DFT results

When Ge₆SnSi₃C₆ (Pm, no. 6) (+2% biaxial strain in the (001) plane) is calculated with HSE06, the theoretical minimum vertical band gap is 0.782 eV and the average in-plane stress (tensile positive) is 7.012 GPa.
We ran PBEsol on MgCdSe₂ (Amm2, no. 38) (-0.5% biaxial strain in the (100) plane) and found that its median photon energy hν for optical transitions is 5.269 eV, its energy relative to the unstrained structure is 0.236 meV per atom and its average in-plane stress (tensile positive) is -0.170 GPa.